First-principles data

Q: What does HSE06-D3(BJ)//r2SCAN+rVV10 give for the reaction O-H* + MoF6 → O-MoF5* + HF on amine-functionalized monoclinic HfO2(001) bearing 3.8 bridging NH2 and 3.8 bridging OH groups per square nanometer (1.06 nm² surface unit cell) (remark: r2SCAN+rVV10 missed its lab check on barriers; a lower path may exist; the slab has a lower form)?
A: The apparent activation energy relative to the separated reactants is -0.50 eV and the max ΔE‡ from a minimum on the path is 0.98 eV.